When a Ga atom (bonded to 4 O; to 5 O without the defect; 3.86 Å from the defect) at interstitial H (charge -1; as a hydroxyl; nearest metals Ga at 2.3 Å, Ga at 2.3 Å, Ga at 2.7 Å, In at 2.8 Å and In at 2.9 Å) in amorphous In-Ga-Zn-O (In:Ga:Zn = 2:3:1) is calculated with DFT-r2SCAN (remark: such values missed their lab check; a learned potential made the glass; metals trap two of the electrons, and in HSE06 such forms are almost never as stable as charge +1), the quadrupole coupling C_Q of ⁷¹Ga is 12.2 MHz and the field-gradient asymmetry η is 0.60.

We ran HSE06 on r²SCAN geometries on a Ga atom (bonded to 5 O; to 4 O without the defect; 2.72 Å from the defect) at interstitial H (charge -1; as a hydroxyl; nearest metals Ga at 2.5 Å, Zn at 2.6 Å, Ga at 2.7 Å, Zn at 2.7 Å and Zn at 2.9 Å) in amorphous gallium zinc oxide with an atomic Ga:Zn ratio of 2:1 (remark: such values missed their lab check; a learned potential made the glass; metals trap two of the electrons; includes a lasting rearrangement of the glass) and found that its quadrupole coupling C_Q of ⁷¹Ga is -23.9 MHz.

When a Ga atom (bonded to 6 O at 1.90 to 2.18 Å) in amorphous Ga2O3 (pristine, quenched model 8) is calculated with LAK on r²SCAN geometries (remark: such values missed their lab check; a learned potential made the glass), the quadrupole coupling C_Q of ⁷¹Ga is 18.0 MHz.

When a Ga atom (with a share of the trapped electrons; neighbours O at 1.88, 1.95 and 1.97 Å; nearest metal In at 2.91 Å; 1.35 Å from the defect) at an O vacancy with one H 2.6 Å away (charge -1; as H on metal; the missing O was bonded to 1 In and 2 Ga; the metals nearest to the vacant site are Ga at 1.4 Å, In at 1.9 Å, Ga at 2.1 Å, Zn at 3.1 Å and Ga at 3.4 Å) in amorphous In-Ga-Zn oxide (In:Ga:Zn = 1:4:1) is calculated with HSE06 on r²SCAN geometries (remark: such values missed their lab check; a learned potential made the glass; metals trap two of the electrons, and in HSE06 such forms are almost never as stable as charge +1), the quadrupole coupling C_Q of ⁷¹Ga is -21.5 MHz and the field-gradient asymmetry η is 0.47.

We ran r²SCAN with semicore states on a Ga atom (bonded to 4 O at 1.82 to 1.90 Å) (the 3rd highest in coupling of 3 such) in amorphous indium gallium oxide with an atomic In:Ga ratio of 1:5 (pristine, quenched model 8) (remark: such values missed their lab check; a learned potential made the glass) and found that its quadrupole coupling C_Q of ⁷¹Ga is 14.0 MHz.

When a Ga atom (bonded to 5 O; 3.48 Å from the defect) at an O vacancy with one H 2.1 Å away (charge -1; as H on metal; the missing O was bonded to 3 Ga; the metals nearest to the vacant site are Ga at 1.5 Å, Ga at 1.7 Å, Ga at 2.5 Å, Ga at 3.5 Å and Zn at 3.5 Å) in amorphous gallium zinc oxide with an atomic Ga:Zn ratio of 5:1 is calculated with HSE06 on r²SCAN geometries (remark: such values missed their lab check; a learned potential made the glass; metals trap two of the electrons), the quadrupole coupling C_Q of ⁷¹Ga is 15.8 MHz.

When a Ga atom (bonded to 4 O at 1.78 to 1.93 Å) in amorphous indium gallium oxide with an atomic In:Ga ratio of 1:2 (pristine, quenched model 4) is calculated with r²SCAN with semicore states (remark: such values missed their lab check; a learned potential made the glass), the quadrupole coupling C_Q of ⁷¹Ga is 21.9 MHz.

When a Ga atom (bonded to 4 O; 3.92 Å from the defect) at an O vacancy holding one H (charge +1; as H on metal; the missing O was bonded to 1 Ga and 3 Zn; nearest metals Ga at 1.8 Å, Zn at 2.3 Å, Zn at 2.4 Å, Zn at 2.5 Å and Zn at 3.6 Å) in amorphous Ga-Zn oxide (Ga:Zn = 1:2) is calculated with HSE06 on r²SCAN geometries (remark: such values missed their lab check; a learned potential made the glass), the quadrupole coupling C_Q of ⁷¹Ga is -10.1 MHz.

When a Ga atom (bonded to 5 O at 1.88 to 1.99 Å) in amorphous In-Ga-Zn oxide (In:Ga:Zn = 3:2:1) (defect-free, quenched sample 4) is calculated with r²SCAN with semicore states (remark: such values missed their lab check; a learned potential made the glass), the quadrupole coupling C_Q of ⁷¹Ga is 26.8 MHz.